Compound & Symmetry & Method & Result \\
\hline
orthorhombic AuAsTe & Pca2$_1$ & r2SCAN+D4 & mass per unit volume 8.49 g/cm3 \\
GdBiCuO4 & Cmcm & DFT-r2SCAN & mass per unit volume 8.86 g/cm3; cohesive energy 5.04 eV/atom \\
Ag1 F4 Mn1 & R-3 & DFT-PBE & mass per unit volume 4.28 g/cm3; energy relative to competing phases 39 meV/atom; cohesive energy 3.78 eV/atom \\
tetragonal NaFeS$_2$ & I-42d & DFT-r2SCAN & mass per unit volume 2.52 g/cm3; energy relative to competing phases 104 meV/atom; cohesive energy 3.73 eV/atom \\
monoclinic Ag$_2$ZrSe$_3$ & C2/m & DFT-r2SCAN & mass per unit volume 6.66 g/cm3; energy relative to competing phases 82 meV/atom; cohesive energy 3.94 eV/atom \\
orthorhombic NbSBr & Imm2 & r2SCAN+rVV10 & mass per unit volume 5.07 g/cm3; energy relative to competing phases 18 meV/atom; cohesive energy 5.03 eV/atom \\
rhombohedral KF$_3$ & R-3m & r2SCAN+rVV10 & mass per unit volume 2.84 g/cm3; cohesive energy 2.50 eV/atom \\
orthorhombic CsLa$_2$CuS$_4$ & Cmcm & r2SCAN+rVV10 & mass per unit volume 4.65 g/cm3; energy relative to competing phases -14 meV/atom; cohesive energy 5.18 eV/atom \\
monoclinic SbO$_2$F & P2$_1$/c & r2SCAN+rVV10 & mass per unit volume 5.94 g/cm3; energy relative to competing phases -14 meV/atom; cohesive energy 4.14 eV/atom \\
hexagonal Zr$_3$RhIr$_2$Sn$_3$ & P-62c & DFT-r2SCAN & mass per unit volume 10.81 g/cm3; cohesive energy 6.02 eV/atom; density of states at the Fermi level 0.411 per eV per atom \\
tetragonal Ti$_5$CuSb$_2$ & I4/mcm & DFT-PBE & mass per unit volume 6.46 g/cm3; energy relative to competing phases 0 meV/atom; cohesive energy 4.81 eV/atom; density of states at the Fermi level 1.10 per eV per atom \\
monoclinic NaMoO$_2$ & C2/c & DFT-r2SCAN & mass per unit volume 5.84 g/cm3; cohesive energy 4.96 eV/atom \\
rhombohedral ScAl$_2$CON & R-3m & DFT-r2SCAN & mass per unit volume 3.51 g/cm3; energy relative to competing phases 24 meV/atom; cohesive energy 6.22 eV/atom \\
tetragonal SmMgSn & P4/nmm & DFT-r2SCAN & mass per unit volume 6.14 g/cm3; density of states at the Fermi level 0.589 per eV per atom \\
La2ZnAlI & P63mc & DFT-PBE & mass per unit volume 5.64 g/cm3; energy relative to competing phases 3 meV/atom; cohesive energy 3.61 eV/atom; density of states at the Fermi level 0.86 per eV per atom \\
Al1 As2 Fe1 O8 & Pmmm & r2SCAN+U & mass per unit volume 5.30 g/cm3; energy relative to competing phases 42 meV/atom \\